Computed values

Ag3NbSe4 in P-43m, temperature: 900, bands: hse06, carriers: electrons, doping: 19 by r2SCAN's bands fitted to HSE06's (with spin-orbit coupling) => band gap of the bands used, in HSE06 with spin-orbit coupling 2.14 eV
Cu2AgSnP7 in P21/m, temperature: 600, bands: hse06, carriers: electrons, doping: 19 by r2SCAN's bands fitted to HSE06's (with spin-orbit coupling) => band gap of the bands used, in HSE06 with spin-orbit coupling 1.13 eV
cinnabar-type mercuric telluride, temperature: 300, bands: hse06, carriers: holes, doping: 19 by r2SCAN's bands fitted to HSE06's (with spin-orbit coupling) => band gap of the bands used, in HSE06 with spin-orbit coupling 0.89 eV
RbRaYWO6 in F-43m, temperature: 900, bands: hse06, carriers: electrons, doping: 19 by r2SCAN's bands fitted to HSE06's (with spin-orbit coupling) => band gap of the bands used, in HSE06 with spin-orbit coupling 3.89 eV
La3Cu3Sb4 in I-43d, temperature: 300, bands: hse06, carriers: electrons, doping: 19 by r2SCAN's bands fitted to HSE06's (with spin-orbit coupling) => band gap of the bands used, in HSE06 with spin-orbit coupling 0.40 eV
GeWO4 in P213, temperature: 600, bands: hse06, carriers: holes, doping: 19 by r2SCAN's bands fitted to HSE06's (with spin-orbit coupling) => band gap of the bands used, in HSE06 with spin-orbit coupling 4.65 eV
barium tritelluride in P-421m, temperature: 600, bands: hse06, carriers: holes, doping: 19 by r2SCAN's bands fitted to HSE06's (with spin-orbit coupling) => band gap of the bands used, in HSE06 with spin-orbit coupling 1.38 eV
GeI2 in P63/mmc, temperature: 600, bands: hse06, carriers: electrons, doping: 19 by r2SCAN's bands fitted to HSE06's (with spin-orbit coupling) => band gap of the bands used, in HSE06 with spin-orbit coupling 1.98 eV
Tl2SiTe2Se in P21/c, temperature: 600, bands: hse06, carriers: electrons, doping: 19 by r2SCAN's bands fitted to HSE06's (with spin-orbit coupling) => band gap of the bands used, in HSE06 with spin-orbit coupling 0.88 eV
Bi2NiO4 in P4/ncc, temperature: 600, bands: hse06, carriers: holes, doping: 19 by r2SCAN's bands fitted to HSE06's (with spin-orbit coupling) => band gap of the bands used, in HSE06 with spin-orbit coupling 2.26 eV
Cu2MgIn2S5 in Cm by r2SCAN's bands fitted to HSE06's (with spin-orbit coupling) => band gap of the bands used, in HSE06 with spin-orbit coupling 1.26 eV